Computed values

Formula; Symmetry; System; Theory; Remark; Formation energy E_f [eV]
ZrWSi; P31m; neutral Zr-on-W antisite defect, relative to the pure elements, supercell of 27 atoms; DFT (PBEsol); -; -0.2
Pt₃Te₅Se; R3; neutral Pt-on-Te antisite defect (site 1 of 3), relative to the pure elements, supercell of 36 atoms; DFT (PBE); -; 1.1
WMoS3Se; P3m1; neutral Mo vacancy, 24-atom cell, from the pure elements; PBE+D3(BJ); -; 5.8
trigonal Se; P3221; neutral H interstitial, 27-atom cell, from the pure elements; DFT (PBE); doubtful: it relaxed to a cell whose proportions differ from the given one's by over 8%; 0.8
CsBi; P2₁/c; neutral Cs self-interstitial, 32-atom cell, Cs-rich growth conditions; DFT (PBE); -; 0.6
Ti₂N₂FBr; -; neutral missing N atom (site 2 of 2) in a sheet, relative to the pure elements, supercell of 24 atoms; DFT-LDA; doubtful: it includes the strain energy of another functional's geometry; 2.7
Cu₂InGaO₄; P3̄m1; neutral interstitial Li atom, relative to the pure elements, supercell of 32 atoms; PBE+D3(BJ); doubtful: it includes the strain energy of another functional's geometry; -0.4
calcium fluoride; Fm3̄m; neutral interstitial O atom, 48-atom cell, F-rich growth conditions; DFT (PBEsol); -; 3.6
MgAgAs-type TiPtGe; -; neutral Pt-on-Ti antisite defect, relative to the pure elements, supercell of 24 atoms; PET-MAD-S 1.6 (machine-learned potential); -; 3.1
AuCuAl₄; Cccm; neutral Al-on-Cu antisite defect, relative to the pure elements, supercell of 36 atoms; WC; doubtful: it includes the strain energy of another functional's geometry; 0.6
ordered In₀.₇₅Ga₀.₂₅P; R3m; neutral In-on-P antisite defect (site 2 of 4), relative to the pure elements, supercell of 32 atoms; PET-OMat-S (machine-learned potential); -; 2.1
zinc metasilicate; Imm2; neutral missing O atom (site 3 of 4), relative to the pure elements, supercell of 30 atoms; DFT (PBEsol); doubtful; 6.1
TiMoS₂Se₂; P3m1; neutral S-on-Se antisite defect (next to 3 Ti), relative to the pure elements, supercell of 24 atoms; rVV10; -; -0.5
Hg₃Li; P6₃/mmc; neutral Li-on-Hg antisite defect, 24-atom cell, Li-rich growth conditions; PET-MAD-S 1.6 (machine-learned potential); -; -0.9
PtNiS2; R3m; neutral Pt vacancy, 28-atom cell, from the pure elements; PET-OMat-S (machine-learned potential); doubtful: it includes the strain energy of another functional's geometry; 1.6
Ge9Si5; Cm; neutral Si-on-Ge antisite (site 7 of 9), 42-atom cell, Ge-rich; PW91; doubtful: it includes the strain energy of another functional's geometry; -0.2
Sc6In2GaN9; P-31m; neutral N vacancy (site 3 of 3), 36-atom cell, from the pure elements; DFT (PBE); -; 3.7
ordered In₀.₅Al₁.₅O₃; R3; neutral missing In atom, relative to the pure elements, supercell of 40 atoms; rVV10; doubtful: it includes the strain energy of another functional's geometry; 7.1
ordered Ge₁.₅Si₁.₅N₄; R3̄m; neutral missing N atom (next to 3 Ge and 1 Si), relative to the pure elements, supercell of 28 atoms; PET-MAD-S 1.6 (machine-learned potential); -; 3.5
aluminum antimonide; F4̄3m; neutral missing Sb atom, 32-atom cell, Sb-rich growth conditions; PBE+D3(BJ); -; 3.8
ordered Sc₀.₅In₀.₅N; P2/m; neutral missing Sc atom (site 2 of 2), relative to the pure elements, supercell of 24 atoms; DFT (PBEsol); -; 9.1
beta-gallium(II) sulfide; -; neutral missing S atom, biaxially strained by +1% in the (0001) plane, supercell of 32 atoms, gallium-rich; PET-OMat-S (machine-learned potential); doubtful: it includes the strain energy of another functional's geometry; 1.5
Sb₂SSeI₂; Pmn2₁; neutral Sb-on-I antisite defect (site 2 of 2), relative to the pure elements, supercell of 24 atoms; PBE+D3(BJ); -; 2.4
WNbS₂Se₂; P6̄m2; neutral W self-interstitial, relative to the pure elements, supercell of 24 atoms; DFT (PBE); doubtful: it includes the strain energy of another functional's geometry; 2.0
WC; R3m; neutral C interstitial, 28-atom cell, C-rich; PET-MAD-S 1.6 (machine-learned potential); doubtful: it includes the strain energy of another functional's geometry; 4.7
ordered Ga₀.₂₅Al₀.₇₅N; P3m1; neutral N self-interstitial, referenced to the elemental phases, 32 atoms per supercell, biaxial ε∥ = +3% in (0001); SevenNet-l3i5 (machine-learned potential); -; 3.4
rock-salt NbC; Fm-3m; neutral Nb vacancy, 32-atom cell, Nb-rich; DFT (PBE); -; 4.7
wurtzite InN; P63mc; neutral N vacancy, 36-atom cell, In-rich; DFT-LDA; doubtful: it includes the strain energy of another functional's geometry; 1.7
ordered InP₀.₅As₀.₅; R3m; neutral missing In atom (next to 1 As and 3 P), relative to the pure elements, supercell of 28 atoms; DFT (PBE); -; 4.0
zirconium disulfide; -; neutral S-on-Zr antisite defect in a sheet, 36-atom cell, Zr-rich growth conditions; DFT (PBEsol); doubtful: it includes the strain energy of another functional's geometry; 8.6
ZnAlGaSe₄; I4̄; neutral Ga-on-Al antisite defect, relative to the pure elements, supercell of 35 atoms; PBE+D3; doubtful: it includes the strain energy of another functional's geometry; 0.6
C15 CaAl2; Fd-3m; neutral Ca vacancy, 24-atom cell, Ca-rich; PBE+D3(BJ); doubtful: it includes the strain energy of another functional's geometry; 2.6